| crystal | space group | case | functional | radial distance R of the 6 nearest O atoms from Pb [Å] | spring constant along the Pb–O axis for each of the 6 nearest O atoms [eV/Å²] |
|---|---|---|---|---|---|
| IGZO | R3m, rhombohedral | lead incorporated on the indium sublattice, ordered cell, defect charge +1 | DFT-HSE06 | 2.18 | 6.0 |